First-principles data

Calculations on Ga3Pd4Sr2Ge (space group P-4m2) with r2SCAN yield a 400–700 nm absorption cross section per volume of a sphere in water in the small-particle limit of 35 μm²/μm³ and a 700–1350 nm absorption cross section per volume of a sphere in water in the small-particle limit of 3.5 μm²/μm³.
With r2SCAN, we obtain for KNdS2O8 (space group P-1) a bulk elastic modulus of 40 GPa.
Calculations on PtTe (space group R-3m) with r2SCAN+rVV10 yield a ρλ along the worst axis of 33.1 ×10⁻¹⁶ Ω m².
With r2SCAN+rVV10, we obtain for Ba3Ga2Se6 (space group C2/c) a hole mass parallel to the c-axis of 0.47 m_e, a m*_h,b of 1.8 m_e and a hole effective mass along a* of 2.4 m_e.